When the adsorbed product of the step AlMe3 → AlMe2* + Me* on pristine cobalt (0001) substrate (coverage 1.19 × 10¹⁴ cm⁻²) is calculated with r2SCAN on r2SCAN+rVV10 geometries (remark: the product may have lower forms), the WF after adsorption is 4.51 eV.
When the reaction O-H* + VOCl3 → O-VOCl2* + HCl (first ligand exchange) on hydroxylated m-HfO2(-111) with 2.3 terminal and 2.3 bridging OH groups per nm² (slab model with a 1.31 nm² lateral cell) is calculated with HSE06-D3(BJ)//r2SCAN+rVV10 (remark: not checked against measurements), the E_ads of the unreacted molecule (negative = bound) is -1.86 eV, the ΔE_rxn from the separated reactants to the separated products is -1.23 eV and the energy of reaction from isolated reactants to isolated products, at the best site identified is -2.00 eV.
We ran LC-ωPBE-D3(BJ)/SMD//B3LYP-D4 on aqueous-phase silicon–oxygen bond scission by H3PO4 in silicon oxynitride modeled as the SiF3-OSi(NH2)3 cluster (3 added explicit waters, c(etchant) = 1 mol/L, along the associative path) (remark: this method missed its lab check) and found that its ΔG(isolated reactants → H-transfer TS4) at 25 °C is -19.6 kJ mol⁻¹, its ΔG of adduct intermediate IM4 with respect to the separate reactants at 25 °C is -22.8 kJ mol⁻¹, its free-energy difference at 25 °C (fifth transition state, with Si–O cleavage, minus separated reactants) is -12.7 kJ mol⁻¹ and its product-complex free energy at 25 °C, referenced to the free reactants is -32.9 kJ mol⁻¹.
We ran r2SCAN+rVV10 on the etch step (*N)2(*NH)Zr(NH2) + HF(g) + H2O(g) → (*N)2(*NH)ZrF + H2O(g) + NH3(g) (HF replacing NH2, with H2O as the proton's relay; Zr in place of the reacting Si atom; the site also has a dative bond to *NH) on β-Si3N4(0001) with 6.0 NH2 and 6.0 NH per nm² (1.50 nm² cell) (remark: the saddle covers only a later part of the step; the saddle may be that of another motion) and found that its Zr-F distance at the transition state (a bond that the reaction forms) is 2.04 Å, its O-H distance at the transition state (a bond that the reaction forms) is 0.98 Å, its N-H distance at the transition state (a bond that the reaction forms) is 1.02 Å, its scissile F–H bond length in the transition structure is 1.72 Å, its scissile O–H bond length in the transition structure is 2.51 Å and its scissile Zr–N bond length in the transition structure is 3.56 Å.
We ran LDA on Sr-substituted Pbca Hf0.5Zr0.5O2 (antipolar orthorhombic), Sr/(all cations) = 3.12%, compensating O vacancy site fraction = 1.56% (in-plane cell vectors of the polar phase's (111) plane scaled by +2% biaxial strain, own orientation of lowest energy, one special quasi-random Zr16Hf15SrO63 cell) (remark: not checked against measurements) and found that its film energy relative to the polar orthorhombic phase (Pca2_1) film is -4.6 meV per formula unit.
When the reaction HCl* → Cl* + H* on Si-terminated PtSi(011) (axes b < a < c) precovered with 7.6 Pt per nm² (1.58 nm² cell) is calculated with harmonic transition-state theory on r2SCAN+rVV10//rev-vdW-DF2 (remark: the same calculation in rev-vdW-DF2 missed its lab check on clean surfaces' barriers; an adsorbed state may be short-lived; the layer has a lower arrangement that the search missed; the saddle has no imaginary mode on a rigid slab), the log10 k_fwd (s⁻¹) at 200 °C is 11.2, the log10 k_fwd (s⁻¹) at 300 °C is 11.4 and the log10 k_fwd (s⁻¹) at 400 °C is 11.5.
We ran ωB97M-V/SMD//B3LYP-D4 with 12 explicit outer waters on the aqueous equilibrium [Au(C3H4N2)(H2O)3]³⁺ ⇌ [Au(C3H4N2)(OH)(H2O)2]²⁺ + H⁺ (ligand, in any protonation state: imidazole) (remark: this method missed its lab check; the method's mean absolute error on like measurements is 1.6 log units) and found that its acid ionization constant (pK_a) at 25 °C is -2.5 and its standard reaction Gibbs energy at 25 °C is -14.1 kJ mol⁻¹.
When W in an interstitial position in zinc-blende gallium monoarsenide [No. 216] (charge +2, spin 1, about C3v symmetry, nucleus: W with 4 Ga at 2.56 to 2.69 Å and 6 As at 2.78 to 2.85 Å, part of the defect and with the most spin) is calculated with HSE06 (remark: transition-metal guests' couplings missed their lab check; the orbital term is left out, and may be large; the isotropic part lacks core polarization; in a test radical the isotropic part was over 25% off the all-electron value), the anisotropic ¹⁸³W hyperfine coupling constant b (A∥ = a + 2b) is -10.0 MHz.